Within DD-RSH-CAM, Cl<sub>i</sub> in rutile SnO<sub>2</sub> in P4<sub>2</sub>/mnm, #136 (remark: a lower state may be missing; a charge may not be stable; this method missed its lab check on levels) is found to have an emission FWHM at 300 K for hole capture in charge state -1 of 0.78 eV. Mo<sub>2</sub>IrB<sub>2</sub> in Pnnm, #58 (at the r2SCAN equilibrium geometry, lattice constants ordered c < a < b) was studied in LAK, where its ⟨v<sub>F</sub>⟩ equals 3.63 ×10⁵ m/s. Within B2GP-PLYP-D3(BJ)//ωB97X-D3(BJ), Cl⁻ formation from gaseous SeHCl by electron-induced ion-pair dissociation, leaving SeH⁺ (remark: not checked against measurements) is found to have a thermochemical threshold at 0 K of 8.62 eV. Within r2SCAN on r2SCAN+rVV10 geometries, a surface Ti atom (bonded to H and 3 O, and to 2 Cl and Mo of the adsorbate; 0.8 Å above the adsorbate-free surface's top heavy atom) beside intact adsorbed MoCl5 on (111)-oriented TiN with O on every N site of the next growth layer and H attached to one of every three such O atoms (adsorbate coverage of 1.08 per nm²) (remark: an idealized termination; may be in another magnetic state; a bond of the surface opens; may include a change of magnetic state) is found to have an atoms-in-molecules (AIM) charge on Ti with the core vacancy present and its charge counted of 1.73 e and a Ti local magnetic moment (spin part, with core hole) of 1.74 Bohr magnetons. Within rev-vdW-DF2, the band of the Si-O stretch of O bonded to two Al and Si (one mode per cell) at the reacting site after the step O-H* + SiCl4 → O-SiCl3* + HCl on hydroxylated α-Al<sub>2</sub>O<sub>3</sub>(0001) with a bridging OH density of 15.3 nm⁻² (cell area 1.4 nm²) (remark: the product may have lower forms) is found to have an average length of the bonds undergoing the stretching vibration of 1.594 angstrom. polar orthorhombic (Pca21) HfO2 with La on 6.25% of the cation sites and Mo on 3.12% of the cation sites (stress-free, one quasi-random Hf29La2MoO64 cell, uniform polarization reversal with oxygen crossing the cation planes, through Pbcm) was studied in PBEsol (remark: the same calculation in r2SCAN+rVV10 missed its lab check; real films switch at far lower fields), where its intrinsic coercive field from max. dE/dP along the path, forward switching equals 17.9 MV/cm and its intrinsic coercive field from the maximum slope of the switching path, backward equals 18.0 MV/cm. Within r2SCAN+rVV10 + spin-orbit coupling, a vacancy of Se beside a vacancy of Se across the layer in free-standing monolayer SnSe (puckered) (remark: such values missed their lab check) is found to have a (-/0) CTL above the VBM of 0.92 eV, a (-/0) CTL below the CBM of 0.39 eV and an ε(0/-1) vs. vacuum of -3.73 eV. Within r2SCAN-D4//ωB97X-D3(BJ), the gas-phase dissociative electron attachment e⁻ + TeHPh → TePh + H⁻ (remark: not checked against measurements) is found to have a thermochemical threshold at 0 K of 1.87 eV.